r2SCAN predicts that the (11-20) face of GaCdAsS in R3m, no. 160 (4.0 Å slab) has a surface energy of 0.5 J/m2.
r2SCAN predicts that ordered Rb$_2$MgI$_{0.5}$Cl$_{0.5}$Br$_3$ in C2/m, no. 12 has a mean electron effective mass of 0.37 m_e.
HSE03 gives the (11-20) surface of Y2ScAlO6 in R-3 (10.9 Å film) an electron affinity of 1.9 eV.
HSE06 gives the (100) face of SnPb$_4$SSe$_4$ in C2/m, no. 12 (12.3 Å slab) a mean distance to the nearest neighbour of 2.813 Å, a distance between the film's outermost nuclei of 11.26 Å and a shortest distance between two atoms of 2.715 Å.